[DFT (r2SCAN)] NiIr4ZnGa2 [P4/mmm, no. 123]: worst-axis resistivity scaling figure of merit ρ0 × λ = 16.7 ×10⁻¹⁶ Ω m², spin polarization of the current = 49 %
[DFT (r2SCAN)] MgVRh [P4/nmm]: worst-axis resistivity scaling figure of merit ρ0 × λ = 122 ×10⁻¹⁶ Ω m²
[DFT (r2SCAN)] LaZrAsO [P4/nmm, no. 129]: worst-axis resistivity scaling figure of merit ρ0 × λ = 755 ×10⁻¹⁶ Ω m²
[DFT (r2SCAN)] Zr4TiZn7 [P-1, no. 2]: worst-axis resistivity scaling figure of merit ρ0 × λ = 41.8 ×10⁻¹⁶ Ω m²
[DFT (r2SCAN)] Sc2GeSb [Cmcm]: worst-axis resistivity scaling figure of merit ρ0 × λ = 88.6 ×10⁻¹⁶ Ω m²
[DFT (r2SCAN)] ThHg3 [P6_3/mmc, no. 194]: worst-axis resistivity scaling figure of merit ρ0 × λ = 18.2 ×10⁻¹⁶ Ω m²
[DFT (r2SCAN)] Mg2RuGe2 [C2/m, no. 12]: worst-axis resistivity scaling figure of merit ρ0 × λ = 26.7 ×10⁻¹⁶ Ω m²
[DFT (r2SCAN)] Ca5Ag4Sn [P4/mmm]: worst-axis resistivity scaling figure of merit ρ0 × λ = 28.1 ×10⁻¹⁶ Ω m²
[DFT (r2SCAN)] YMgPd4Zn2 [R-3m, no. 166]: worst-axis resistivity scaling figure of merit ρ0 × λ = 16.7 ×10⁻¹⁶ Ω m²
[r2SCAN+rVV10] AgGeTe2 [Pmn21]: worst-axis resistivity scaling figure of merit ρ0 × λ = 231 ×10⁻¹⁶ Ω m²
[DFT (r2SCAN)] TiVCP [P-6m2, no. 187]: worst-axis resistivity scaling figure of merit ρ0 × λ = 35.0 ×10⁻¹⁶ Ω m²
[DFT (r2SCAN)] Ni3Cu [Pmm2, no. 25]: worst-axis resistivity scaling figure of merit ρ0 × λ = 8.46 ×10⁻¹⁶ Ω m², spin polarization of the current = 52 %
[DFT (r2SCAN)] Ca2Pd3 [Immm, no. 71]: worst-axis resistivity scaling figure of merit ρ0 × λ = 35.5 ×10⁻¹⁶ Ω m²
[DFT (r2SCAN)] ScIrGa [P-62m, no. 189]: worst-axis resistivity scaling figure of merit ρ0 × λ = 27.1 ×10⁻¹⁶ Ω m²
[DFT (r2SCAN)] Ca2Ir2Ga3 [C2/m, no. 12]: worst-axis resistivity scaling figure of merit ρ0 × λ = 35.0 ×10⁻¹⁶ Ω m²
[DFT (r2SCAN)] AgNiSe3 [C2/m]: worst-axis resistivity scaling figure of merit ρ0 × λ = 834 ×10⁻¹⁶ Ω m²